First-principles data

| Crystal | Symmetry | Method | Energy of mixing from PbCd3Se4 and PbHg3Se4 in the I-42m structure [meV/atom] |
|---|---|---|---|
| Cd2HgPbSe4 | I-42m | HSE | 0.709 |